First-principles data

## Ba$_3$Si$_6$O$_9$N$_4$ (No. 143)
diffusion Monte Carlo on cohesion (with LDA's fixed nodes) results
DMC atomization energy per atom: 6.22 eV per atom

## K$_2$V$_3$O$_8$ fresnoite
r2SCAN results
E$_f$: -2.59 eV per atom

## pyrochlore Bi$_2$Pt$_2$O$_7$
derived from DFT (r²SCAN) results
E$_g$ (r2SCAN starting point of G0W0): 1.05 eV

## Cs$_2$Mg$_2$Te$_3$ (No. 12)
AFQMC on cohesion (with the RPA's size correction) results
auxiliary-field QMC cohesive energy E$_{coh}$: 2.90 eV per atom
relative correlation contribution to the cohesive energy: 34.8 %

## Mg$_4$Pd$_3$Cu (No. 166)
r2SCAN results
density ρ: 6.37 g cm⁻³
energy above the convex hull of competing phases: 20 meV/atom
cohesive energy per atom: 3.43 eV per atom
DOS at E$_F$: 0.33 per eV per atom

## TbZn (No. 221)
PBEsol results
remark: 4f moments left out
total magnetic moment per atom: 0.00 μB/atom
experiment: saturation moment per atom 4.18 μB (CsCl type)

## SrYSi$_4$N$_7$ (No. 186)
r2SCAN results
E$_f$: -1.47 eV per atom

## Zr$_4$MoZn$_3$ (No. 123), (104) surface
r2SCAN results
surface energy σ: 1.87 J m⁻²

## TlMnF$_4$ (No. 15)
r²SCAN+U results
E$_f$: -2.57 eV per atom

## Sr$_2$Pt$_2$Ge (No. 15)
r2SCAN results
total magnetic moment per atom: 0.00 μB/atom

## TiNb2C3 (C2/m)
the RPA on formation and cohesion (on r²SCAN's orbitals) results
RPA cohesive energy: 7.42 eV per atom

## Ba$_3$ZnO$_4$ (No. 167), element: O
r2SCAN results
mean screening shift of the O 1s core level: 1.21 eV